Calculated properties

## gaseous Te(OH)(OtBu), name: (tert-butoxo)(hydroxo)tellurium
binary-encounter-Bethe (BEB) theory on Hartree-Fock orbitals with an ωB97M-V threshold results
remark: not checked against measurements
total ionization cross section at an incident electron energy of 10 eV: 0.575 Å²
total ionization cross section at an incident electron energy of 12 eV: 1.16 Å²
total ionization cross section at an incident electron energy of 15 eV: 2.59 Å²
total ionization cross section at an incident electron energy of 20 eV: 6.29 Å²
total ionization cross section at an incident electron energy of 30 eV: 12.0 Å²
total ionization cross section at an incident electron energy of 50 eV: 16.8 Å²

## gaseous Bi(SiH3)3, name: tris(silyl)bismuth
binary-encounter-Bethe (BEB) theory on G0W0 levels//ωB97X-D3(BJ) results
remark: not checked against measurements
total ionization cross section at an incident electron energy of 10 eV: 0.418 Å²
total ionization cross section at an incident electron energy of 12 eV: 1.89 Å²
total ionization cross section at an incident electron energy of 15 eV: 5.34 Å²
total ionization cross section at an incident electron energy of 20 eV: 10.6 Å²
total ionization cross section at an incident electron energy of 30 eV: 16.9 Å²
total ionization cross section at an incident electron energy of 50 eV: 20.0 Å²

## gaseous iPrCp, name: isopropylcyclopentadienyl radical
binary-encounter-Bethe (BEB) theory on G0W0 levels//ωB97X-D3(BJ) results
remark: not checked against measurements
total ionization cross section at an incident electron energy of 10 eV: 0.571 Å²
total ionization cross section at an incident electron energy of 12 eV: 1.21 Å²
total ionization cross section at an incident electron energy of 15 eV: 3.34 Å²
total ionization cross section at an incident electron energy of 20 eV: 7.86 Å²
total ionization cross section at an incident electron energy of 30 eV: 14.5 Å²
total ionization cross section at an incident electron energy of 50 eV: 19.8 Å²

## gaseous CH2C≡CH, name: propargyl radical
binary-encounter-Bethe (BEB) theory on G0W0 levels//ωB97X-D3(BJ) results
remark: not checked against measurements
total ionization cross section at an incident electron energy of 10 eV: 0.113 Å²
total ionization cross section at an incident electron energy of 12 eV: 0.461 Å²
total ionization cross section at an incident electron energy of 15 eV: 1.28 Å²
total ionization cross section at an incident electron energy of 20 eV: 2.76 Å²
total ionization cross section at an incident electron energy of 30 eV: 5.00 Å²
total ionization cross section at an incident electron energy of 50 eV: 6.79 Å²